First-principles data

Compound & Symmetry & System & Method & Remark & Result \\
\hline
Al4P3Sb & Cm & - & DFT-PBEsol & doubtful & hole effective mass (harmonic mean over directions) 0.282 m₀ \\
Pb2ZnSTe2 & P3m1 & - & DFT-PBE & - & hole effective mass (harmonic mean over directions) 0.516 m₀ \\
GaInN$_{2}$ & Cm & under uniaxial strain of -3% in the [001] direction & DFT-PBEsol & - & hole effective mass (harmonic mean over directions) 0.256 m₀; elastic strain energy 9.034 meV per atom; uniaxial stress (+ tensile, − compressive) -6.929 GPa \\
W$_{2}$S$_{3}$Se & - & nanosheet, in-plane ε$_{xx}$ = ε$_{yy}$ = +2% & DFT-PBE & - & hole effective mass (harmonic mean over directions) 1.894 m₀; elastic strain energy 11.49 meV per atom; average in-plane stress σ$_{2D}$ (+ tensile, − compressive) 3.097 N/m \\
ZrO$_{2}$ (zirconium(IV) oxide) & Pca2$_{1}$ & - & LAK & - & hole effective mass (harmonic mean over directions) 1.960 m₀ \\
monoclinic hafnium(IV) oxide & P2$_{1}$/c & biaxially strained by -1% in the (001) plane & DFT-PBEsol & - & hole effective mass (harmonic mean over directions) 2.574 m₀ \\
Mo$_{2}$S$_{3}$Se & P2$_{1}$/m & - & PBE+D3(BJ) & - & hole effective mass (harmonic mean over directions) 0.797 m₀ \\
PbCaSn2O6 & P4/mmm & - & DFT-PBEsol & doubtful & hole effective mass (harmonic mean over directions) 1.492 m₀ \\
GaInCu$_{2}$O$_{4}$ & P$\bar{3}$m1 & pressure: 3 GPa & DFT-PBEsol & doubtful & hole effective mass (harmonic mean over directions) 2.879 m₀ \\
rutile-type manganous fluoride & - & - & DFT (r2SCAN) & doubtful & hole effective mass (harmonic mean over directions) 3.397 m₀ \\
Hf$_{2}$SrBaO$_{6}$ & Pmm2 & (100) biaxial strain, ε$_{∥}$ = +3%, ε$_{⊥}$ = 0 & DFT-PBEsol & doubtful & hole effective mass (harmonic mean over directions) 1.581 m₀ \\
ZnBe$_{3}$Se$_{4}$ & P$\bar{4}$3m & - & DFT (r2SCAN) & - & hole effective mass (harmonic mean over directions) 0.381 m₀; arithmetic mean of the Voigt and Reuss shear moduli 47.06 GPa; isotropic Young's modulus in the Voigt–Reuss–Hill (VRH) scheme 117.0 GPa; C$_{11}$ 120.2 GPa; C$_{12}$ 53.44 GPa \\